{"formula": "monoclinic Ga3RhO6", "sg": "C2/m, No. 12", "xc": "r2SCAN meta-GGA", "volume [Å^3/atom]": 10.8}
{"formula": "tetragonal CuAu2", "sg": "I4/mmm, No. 139", "xc": "r2SCAN meta-GGA", "volume [Å^3/atom]": 15.6}